Computed values

1. clean (110) surface of tungsten, reaction [C4H9O3P]H* + MoF6 → [C4H9O3P]MoF5* + HF at a full inhibitor layer of butylphosphonic acid (bound by BuPO3H2 → PC4H10O3* + ½ H2; 5.4 per nm²), less one molecule per cell,, in-plane cell area 1.48 nm², pressure of the gas 10 Pa: transition-state theory on optB88-vdW//r2SCAN+rVV10 (remark: not checked against measurements; a higher saddle may lie on the way; an unconfirmed saddle; the reference layer relaxed to a lower form; with estimated vibrations) log10 of the net rate per site in s⁻¹, ignoring competing reactions (250 °C) 3.8, log10 of the net rate per site in s⁻¹, ignoring competing reactions (400 °C) 4.1, log10 of the net rate per site in s⁻¹, ignoring competing reactions (550 °C) 4.1
2. OH-terminated amorphous HfO<sub>2</sub> (6.7 OH nm⁻²), reaction O-H* + Hf(NMe2)4 → O-Hf(NMe2)3* + HNMe2 (Hf(NMe2)4 = tetrakis(dimethylamido)hafnium) at a full inhibitor layer of butyltrihydroxysilane (bound by Si(nBu)(OH)3 + OH* → SiC4H11O3* + H2O; 4.2 per nm²), less one molecule per cell,, in-plane cell area 1.19 nm², pressure of the gas 10 Pa: transition-state theory on optB88-vdW//r2SCAN+rVV10 (remark: not checked against measurements; one patch of a glass that a learned potential made; the inhibitors move aside, over an unknown barrier; the reference layer relaxed to a lower form; with estimated vibrations) log10 of the net rate per site in s⁻¹, ignoring competing reactions (150 °C) -28.2, log10 of the net rate per site in s⁻¹, ignoring competing reactions (250 °C) -23.9, log10 of the net rate per site in s⁻¹, ignoring competing reactions (350 °C) -20.9
3. methylated amorphous SiO2 (a model of SiOCH), with 2.8 Si-CH3 and 1.4 OH per nm², carrying the product of O-H* + MoCp2H2 → O-MoH2(C5H5)* + CpH, reaction MoH2(C5H5)* + H2 → MoH3* + CpH, 1.45 nm² surface unit cell: HSE06-D3(BJ)//r2SCAN+rVV10 (remark: not checked against measurements; a higher saddle may lie on the way; an unconfirmed saddle; one patch of a glass that a learned potential made; the slab may have a lower form) activation barrier (from the adsorbed state) 0.87 eV, transition-state energy (relative to the separated reactants) 0.60 eV
4. bare Ru(0001), reaction Ru(tmm)(CO)3 → Ru(tmm)(CO)2* + CO* (Ru(tmm)(CO)3 = tricarbonyl(trimethylenemethane)ruthenium) at a full inhibitor layer of imidazole (bound by imidazole → C3H3N2* + ½ H2; 4.4 per nm²), 1.57 nm² cell, gas at 10 Pa: transition-state theory on rev-vdW-DF2//r2SCAN+rVV10 (remark: not checked against measurements; a spectator ligand has slipped on or left its metal; the inhibitors move aside, over an unknown barrier; with estimated vibrations) log10 of the net rate per site in s⁻¹, ignoring competing reactions (150 °C) -24.6, log10 of the net rate per site in s⁻¹, ignoring competing reactions (250 °C) -20.1, log10 of the net rate per site in s⁻¹, ignoring competing reactions (350 °C) -17.1